Simulation summary

| formula | space group | method | result |
|---|---|---|---|
| BaMg₆Ga₄ | P6̄m2, hexagonal | DFT (r2SCAN) | reflectance at 450 nm 69 %; reflectance at 550 nm 68 %; reflectance at 633 nm 66 %; reflectance at 650 nm 65 % |
| Mg₂Pd₆B | Fm3̄m, cubic | DFT (r2SCAN) | Fermi-level density of states 0.25 per eV per atom |
| Er₄YAl₁₅ | R3̄m, rhombohedral | DFT (r2SCAN) | small-sphere absorption in water over the 400–700 nm range 10 μm²/μm³; small-sphere absorption in water over the 700–1350 nm range 4.0 μm²/μm³ |
| BaBiS2F | P4/nmm | r²SCAN+rVV10 | shortest Bi–S distance 2.47 angstrom; shortest Ba–F distance 2.61 angstrom |
| K₅AgO | C2/c, monoclinic | hybrid DFT (HSE06) | calculated bandgap 0.00 eV |
| Y₃Cu₂Al₉ | Immm, orthorhombic | DFT (r2SCAN) | plasma energy 3.18 eV; Fermi velocity v_F (rms) 5.21 ×10⁵ m/s; interconnect figure of merit ρλ 27.2 ×10⁻¹⁶ Ω m²; lowest plasma frequency ω_p 2.53 eV; largest intraband plasma frequency 3.77 eV; electrical resistivity times electron mean free path (ρ·λ) for transport along the best axis 19.7 ×10⁻¹⁶ Ω m² |
| TlC₃ON₃ | C2/c, monoclinic | DFT (r2SCAN) | calculated bandgap 1.78 eV |
| Cu3In3Ta2S8 | C2 | r²SCAN shifted to the HSE06 gap | static index of refraction (electronic only) 2.57; optical permittivity ε_opt 6.59; 589 nm refractive index 2.82; birefringence in the long-wavelength limit 0.093; optical anisotropy Δn (589 nm) 0.114; Abbe number 6.9 |
| NaGa₂PaCl₈ | P2/m, monoclinic | r²SCAN+rVV10 | shortest Pa–Cl distance 2.51 angstrom; shortest Ga–Cl distance 2.60 angstrom; shortest Na–Cl distance 2.78 angstrom |
| K₃MnPu₂Se₆ | C2/m, monoclinic | r²SCAN+rVV10 | mean atoms-in-molecules (AIM) charge on K 0.79 e; mean atoms-in-molecules (AIM) charge on Mn 1.22 e; mean atoms-in-molecules (AIM) charge on Pu 1.79 e; mean atoms-in-molecules (AIM) charge on Se -1.20 e |
| La₈AsSe₄S₃ | R3̄m, rhombohedral | r²SCAN+rVV10 | small-sphere absorption in water over the 400–700 nm range 25 μm²/μm³; small-sphere absorption in water over the 700–1350 nm range 23 μm²/μm³ |
| Pb₂InNpCl₈ | P2/m, monoclinic | r²SCAN+rVV10 | electron band mass 3.60 m_e |